Computed values

When AlB3N4 [P-43m] (-1.5% uniaxial strain along [110]) is calculated with PBEsol on HSE06 bands + spin-orbit coupling, the orientation-averaged electron mobility at 300 K is 883.2 cm²/Vs, the electron mobility μ_e in the loading direction at T = 300 K is 761.4 cm²/Vs, the mean transverse electron mobility (⊥ to the loading axis, 300 K) is 944.1 cm²/Vs, the isotropically averaged hole mobility (T = 300 K) is 257.1 cm²/Vs, the hole mobility parallel to the applied stress at 300 K is 504.5 cm²/Vs and the mean transverse hole mobility μ_h (⊥ loading axis, T = 300 K) is 133.3 cm²/Vs. When Cd2SSe [R3m] is calculated with GGA-PBEsol (remark: without LO-TO splitting), the top zone-centre optical mode is 263 1/cm. We ran optPBE-vdW on the titanium copper germanide Ti2CuGe [P4/mmm] (-1% biaxial strain parallel to (001)) and found that its DOS within ~0.2 eV of E_F is 1.013 states/eV per atom, its average electron speed at the Fermi level is 2.603 10⁵ m/s, its ΔE vs. the undeformed cell is 1.065 meV/atom and its average in-plane normal stress (+ tensile, − compressive) is -1.092 GPa. When the strontium calcium iodide SrCaI4 [P2/m] (+1% biaxial strain parallel to (100)) is calculated with HSE06+D3, the lowest ω_opt(Γ) (< 0 if imaginary) is 33.97 1/cm. We ran AM05 on cubic Laves phase TiCo2 and found that its lowest ω_opt(Γ) (< 0 if imaginary) is 21.20 1/cm. We ran WC on intermetallic TaCu2Al3 [P4mm] and found that its DOS within ~0.2 eV of E_F is 0.461 states/eV per atom. We ran rVV10 on ZrPt2Se4Te2 [P-3m1] and found that its lowest ω_opt(Γ) (< 0 if imaginary) is 25.04 1/cm. When Cd2Sn2AsSb3 [C2] (-1.5% [100] uniaxial strain) is calculated with SevenNet-l3i5 (machine-learned potential), the V/N is 34.4 Å³/atom.